Calculated properties

Q: What does rev-vdW-DF2 give for the band of the symmetric Mo-C stretch of CH bonded to two C and three Mo (mixed with the Mo-C stretch of C bonded to three C and Mo; one mode per cell) at the reacting site after the step Pt(MeCp)Me3 → Pt(MeCp)Me2* + Me* on clean Mo(110) (cell area 1.1 nm²) (remark: such values missed their lab check in r2SCAN+rVV10; other bonds also changed, which the equation doesn't show; the product may have lower forms)?
A: The ν̃_harm is 340 cm-1.

Task: estimate the LC-ωPBE-D3(BJ)/SMD//B3LYP-D4 with no outer waters result for the displacement of 4 H2O from aqueous [In(H2O)6]³⁺ by one C6H18N4 to form [In(C6H18N4)(H2O)2]³⁺ (ligand, in any protonation state: triethylenetetramine) (remark: the same calculation in ωB97M-V/SMD missed its lab check; the method's mean absolute error on like measurements is 10.4 log units).
Answer: binding constant expressed as log10 K at 25 °C 38.4

Task: estimate the LC-ωPBE-D3(BJ)/SMD//B3LYP-D4 with no outer waters result for the aqueous equilibrium [VO(C2HO4)(OH)(H2O)2]⁺ + C2H2O4 ⇌ [VO(C2HO4)(C2H2O4)(OH)(H2O)2]⁺ (ligand, in any protonation state: oxalate) (remark: not checked against measurements, and ωB97M-V/SMD's mean absolute error on binding constants is 9.3 log units).
Answer: decimal logarithm of the equilibrium constant K at 25 °C -4.3

Q: What does DFT-PBEsol give for the band of the bend of GeH bonded to three Ge (2 modes per cell) at the reacting site before the step Ge-H* + Hf(NEtMe)4 → Ge-NEtMe* + HfH(NEtMe)3 on (2×1)-reconstructed Ge(100) surface with each dimer atom capped by a single H (cell area 1.3 nm²)?
A: The intensity-weighted band centre (harmonic) is 527 cm-1.

Task: estimate the DFT-HSE06 result for Cr_Al in alpha-alumina in R-3c, no. 167 (charge -2, spin 5/2, about C3 symmetry, nucleus: O with 4 Al at 1.86 to 1.98 Å, 2.99 Å from the atom with the most spin, mean of 3 alike).
Answer: oxygen-17 hyperfine interaction tensor eigenvalue closest to zero -3.77 MHz, ¹⁷O principal hyperfine coupling constant (middle by magnitude) -3.85 MHz, principal component of A(¹⁷O) with the largest absolute value -6.02 MHz and core correction A_1c to the ¹⁷O Fermi-contact hyperfine coupling 0.28 MHz

Task: estimate the optB86b-vdW on r2SCAN geometries result for vacancy-mediated Au diffusion in trinickel silicide (Ni3Si) in Pm-3m, no. 221 (substituting for Ni, as a complex with a vacant Ni site) (remark: not checked against measurements; an upper bound; activation energies built on it missed their lab check).
Answer: 3D migration barrier 1.20 eV and E_saddle,max (solute hops) − E_min (solute–vacancy pair) 0.55 eV

Task: estimate the PBE0-D3(BJ)/SMD//B3LYP-D4 result for MoO3 etching by aqueous HF2⁻ plus NH4⁺ (cluster MoO2(OH)-OMoO2OH, Mo-O bond broken) (3 more waters included explicitly, 1 mol dm⁻³ etchant with its components already associated, metal first takes up the new ligand) (remark: this method missed its lab check; a lower path may exist; the metal has fewer neighbors than in many solids, so may react far more easily than its film; the metal may hold too few waters; ωB97M-V's barriers on metals are below measured ones; forms with a further bridge, which can be much lower, were left out).
Answer: Gibbs free energy of activation ΔG‡ at 25 °C for the greatest climb from the reactants or any previously reached minimum 29.4 kJ mol⁻¹ and log10 of the pseudo-first-order Eyring rate constant per bond in s⁻¹ at 25 °C and 1 mol/L preassociated etchant 7.6

Task: estimate the LC-ωPBE-D3(BJ)/SMD//B3LYP-D4 with no outer waters result for the aqueous conversion of [VO(HPO4)(H2O)4] (distorted octahedral, doublet, ligand bound by 1 phosphoryl O, protonated at phosphoryl O) to [VO(HPO4)(H2O)2] (square pyramidal, doublet, ligand bound by 2 phosphoryl O, protonated at phosphoryl O) (balanced by liquid water; ligand, in any protonation state: phosphate) (remark: not checked against measurements).
Answer: change in standard Gibbs free energy at 25 °C -12.4 kJ mol⁻¹